At the r2SCAN level, a (001) slab of Ru6 Sc5 W1 in Cmmm (outermost layer half a plane of Sc, subsurface 3 Ru) shows a surface energy of 2.4 J/m^2. According to r2SCAN, a (101̄1) slab of C14 YOs₂ (outermost layer half a plane of Os, subsurface YOs) has a surface energy of 2.3 J/m^2. According to r2SCAN, a (110) slab of Ge1 Si1 Ti1 in Cmcm (outermost layer Ti, subsurface Si) has a surface energy of 1.7 J/m^2. At the r2SCAN level, a (100) slab of Mg4 Ni1 in I4/m (outermost layer Mg, subsurface Mg) shows a surface energy of 0.9 J/m^2. At the r2SCAN level, a (010) slab of P4 Zr7 in C2/m (outermost layer P4 Zr7, subsurface P4 Zr7) shows a surface energy of 2.0 J/m^2. At the r²SCAN+U level, a (001) slab of Ba1 Fe2 Gd1 O5 in Pmma (outermost layer half a plane of Ba₂O₂, subsurface Fe) shows a surface energy of 1.0 J/m^2. According to r²SCAN+rVV10, the (1-20) surface of C2H10Ga2Ge4N2O12 in P-1 (ending in 2 O over 2 H) has a surface energy of 0.8 J/m^2. At the r2SCAN level, a (301) slab of Ni1 Pt8 in I4/mmm (outermost layer Ni1 Pt8, subsurface Ni1 Pt8) shows a surface energy of 1.7 J/m^2. According to r2SCAN, a (001) slab of aragonite-type strontium carbonate (outermost layer SrO, subsurface 2 O) has a surface energy of 0.7 J/m^2. At the r2SCAN level, a (102) slab of layered perovskite NaLaTiO₄ (outermost layer Na, subsurface O) shows a surface energy of 1.1 J/m^2. According to r2SCAN, the (100) surface of SrCa2YS4 in P2/m (ending in half a plane of Ca over 2 S) has a surface energy of 1.1 J/m^2. According to r2SCAN, a (101̄0) slab of dinickel silicide in P6̄2m (outermost layer Ni, subsurface Si, Ni and Ni₂Si) has a surface energy of 2.3 J/m^2.